First-principles data

amorphous Ga-Zn-O with Ga:Zn = 1:1, O atom (bonded to 1 Ga and 2 Zn at 1.81 to 1.99 Å), quenched sample no. 2, free of defects; r2SCAN with semicore states (remark: such values missed their lab check; a learned potential made the glass); quadrupole coupling C_Q of ¹⁷O: 4.82 MHz
amorphous InGaZnO_x (In/Ga/Zn molar ratio 2/1/1), O atom (bonded to 2 In and 2 Ga at 1.89 to 2.45 Å), quenched sample no. 3, free of defects; DFT-r2SCAN (remark: such values missed their lab check; a learned potential made the glass); quadrupole coupling C_Q of ¹⁷O: 3.15 MHz; field-gradient asymmetry η: 0.52
amorphous In-Ga-Zn oxide (In:Ga:Zn = 4:1:1), O atom (bonded to 2 In and 2 Ga; 3.95 Å from the defect) at an O vacancy (charge +2; the missing O was bonded to 3 In and 1 Ga; nearest metals In at 2.2 Å, Ga at 2.2 Å, In at 2.4 Å, In at 2.7 Å and Zn at 3.0 Å); DFT-r2SCAN (remark: such values missed their lab check; a learned potential made the glass; includes a lasting rearrangement of the glass); quadrupole coupling C_Q of ¹⁷O: 4.18 MHz; field-gradient asymmetry η: 0.66
low-density a-InGaZnO4 model with ρ = 5.24 g·cm⁻³, O atom (of a hydroxyl; neighbours Ga at 1.85 Å (which has 4 O), Zn at 2.04 Å (3 O); H at 0.984 Å; 0.98 Å from the defect) at interstitial H (charge -1; as a hydroxyl; nearest metals Ga at 2.3 Å, Zn at 2.6 Å, Ga at 2.7 Å, Ga at 3.0 Å and In at 3.6 Å); LAK on r2SCAN geometries (remark: such values missed their lab check; a learned potential made the glass; metals trap two of the electrons, and in HSE06 such forms are almost never as stable as charge +1); quadrupole coupling C_Q of ¹⁷O: 6.88 MHz; field-gradient asymmetry η: 0.56
amorphous In2O3 (a-In2O3), O atom (bonded to 4 In; 3.43 Å from the defect) at interstitial H (charge +1; as a hydroxyl; nearest metals In at 2.6 Å, In at 2.7 Å, In at 2.8 Å, In at 2.9 Å and In at 3.1 Å); LAK on r2SCAN geometries (remark: such values missed their lab check; a learned potential made the glass); quadrupole coupling C_Q of ¹⁷O: 1.90 MHz
amorphous InGaZnO_x (In/Ga/Zn molar ratio 2/1/3), O atom (bonded to 1 In and 2 Zn; 3.39 Å from the defect) at an O vacancy (charge 0; the missing O was bonded to 1 In, 2 Ga and 1 Zn; nearest metals Ga at 1.5 Å, In at 1.9 Å, Zn at 2.0 Å, Ga at 2.4 Å and In at 3.2 Å); DFT-r2SCAN (remark: such values missed their lab check; a learned potential made the glass); quadrupole coupling C_Q of ¹⁷O: 5.30 MHz; field-gradient asymmetry η: 0.36
amorphous Ga2O3 (a-Ga2O3), O atom (bonded to 3 Ga at 1.80 to 1.89 Å), quenched sample no. 2, free of defects; r2SCAN with semicore states (remark: such values missed their lab check; a learned potential made the glass); quadrupole coupling C_Q of ¹⁷O: 4.29 MHz
amorphous In-Ga-Zn oxide (In:Ga:Zn = 5:1:3), O atom (bonded to 3 In; 3.26 Å from the defect) at an O vacancy holding one H (charge +1; as H on metal; the missing O was bonded to 2 In, 1 Ga and 1 Zn; nearest metals In at 2.0 Å, In at 2.2 Å, Zn at 2.5 Å, Ga at 2.8 Å and Zn at 3.6 Å); DFT-r2SCAN (remark: such values missed their lab check; a learned potential made the glass; the structure isn't a minimum in HSE06); quadrupole coupling C_Q of ¹⁷O: 5.83 MHz; field-gradient asymmetry η: 0.64
amorphous InGaZnO_x (In/Ga/Zn molar ratio 1/1/2), O atom (bonded to 2 In and 2 Zn at 2.03 to 2.12 Å), quenched sample no. 6, free of defects; r2SCAN with semicore states (remark: such values missed their lab check; a learned potential made the glass); quadrupole coupling C_Q of ¹⁷O: -3.21 MHz
amorphous InGaZnO_x (In/Ga/Zn molar ratio 2/1/2), O atom (bonded to 3 In and 1 Zn; to 3 In without the defect; 2.77 Å from the defect) at interstitial H (charge -1; as H on metal; nearest metals Zn at 1.8 Å, In at 1.9 Å, Zn at 2.4 Å, In at 3.3 Å and Zn at 3.4 Å); HSE06 on r2SCAN geometries (remark: such values missed their lab check; a learned potential made the glass; usually not the lowest form at this charge); quadrupole coupling C_Q of ¹⁷O: -1.77 MHz
amorphous In-Ga oxide (In:Ga = 1:2), O atom (bonded to 3 Ga; 3.47 Å from the defect) at an O vacancy holding two H (charge +2; as one H on metal and a hydroxyl; the missing O was bonded to 4 Ga; nearest metals Ga at 1.8 Å, Ga at 2.0 Å, Ga at 2.2 Å, Ga at 2.2 Å and Ga at 3.3 Å); HSE06 on r2SCAN geometries (remark: such values missed their lab check; a learned potential made the glass); quadrupole coupling C_Q of ¹⁷O: 6.04 MHz
amorphous InGaZnO_x (In/Ga/Zn molar ratio 2/2/1), O atom (bonded to 1 In, 1 Ga and 1 Zn at 1.89 to 2.12 Å) (the higher in coupling of 2 such), quenched sample no. 6, free of defects; DFT-r2SCAN (remark: such values missed their lab check; a learned potential made the glass); quadrupole coupling C_Q of ¹⁷O: 6.04 MHz; field-gradient asymmetry η: 0.49